When a (10-10)-oriented surface of hexagonal MoCo5 intermetallic (P-62m) (3.8 Å slab) is calculated with vdW-DF2, the electron work function is 4.95 eV. We ran HSE12s on a (0001)-oriented surface of rhombohedral Ru6Pt intermetallic (R-3m) (15.4 Å slab) and found that its electron work function is 5.05 eV. When the (100) surface of Ca2Au2Al (C2/c) (19.7 Å film) is calculated with r2SCAN+SOC, the electron work function is 2.71 eV. When a (10-10)-oriented surface of hexagonal YCoGa intermetallic (P-62m) (11.9 Å slab) is calculated with r2SCAN meta-GGA, the electron work function is 3.03 eV. When a (10-10)-oriented surface of hexagonal Hf3RhCo2Al3 intermetallic (P-62m) (17.8 Å slab) is calculated with r2SCAN meta-GGA, the electron work function is 4.01 eV. When the (100) surface of W7Ag (Cmmm) (6.3 Å film) is calculated with HSE06 hybrid DFT, the electron work function is 4.14 eV. When a (100)-oriented surface of tetragonal BaWFeP2 (barium tungsten iron phosphide) (I-4m2) (3.8 Å slab) is calculated with r2SCAN meta-GGA, the electron work function is 4.04 eV. We ran r2SCAN meta-GGA on a (110)-oriented surface of cubic MgRhSb (magnesium rhodium antimonide) (F-43m) (8.7 Å slab) and found that its electron work function is 4.15 eV. When a (11-20) thin film of LaNiSi2 (lanthanum nickel silicide) (around 8 Å in thickness, indices relative to the ordered structure's axes, outermost La exchanged for Y) is calculated with r2SCAN meta-GGA, the electron work function is 4.11 eV. We ran r2SCAN+D3(BJ)+SOC on a 2D form of monoclinic SnHf3Se6Te2 (Cm) (2L) (remark: doubtful) and found that its electron work function is 5.50 eV. We ran HSE06 hybrid DFT on a (11-20)-oriented surface of hexagonal BaHfAs2 (barium hafnium arsenide) (P6_3/mmc) (6.0 Å slab) and found that its electron work function is 3.32 eV. When a (101) film of NbPd (about 9 Å thick ({111} on the underlying cubic axes), with Ta for the outermost Nb) is calculated with GGA-PBEsol, the electron work function is 4.89 eV.